Compound & Symmetry & System & Functional & Remark & Harm. freq. [cm^-1] \\
\hline
(110)-oriented silicon with hydrogen surface termination outside the reaction site & - & band of the umbrella of GeH3 bonded to Si (one mode per cell) at the reacting site after the step GeH4(g) → GeH3* + H* (at two bonded surface atoms (bare Si and bare Si)), supercell cross-section 1.3 nm² & DFT (PBEsol) & the product may have lower forms & 739 \\
alpha-quartz SiO$_2$ & P3$_2$21, #154 & defect pair of a substitutional Al impurity at the Si site and a substitutional C impurity at the O site, charge +3, C1 symmetry, local vibrational mode: the only one, mainly a stretch of O-C & HSE06 at r²SCAN's lattice & its lab check passed, but had no case like this; the structure may be metastable in r2SCAN & 2418 \\